DFT results

Compound; Space group; System; Method; Remark; Shortest Zn-Se bond length at the Se core [Å]; d_max(Zn–Se) at the Se core [Å]
SeZn; F-43m; Shockley partial with its Burgers vector at 90° to the dislocation line, Burgers vector 1/6⟨112⟩, line along ⟨110⟩, glide plane (111), core structure: glide set, unreconstructed, dipole array with cores 19 Å apart; r2SCAN; not checked against measurements; 2.36; 2.60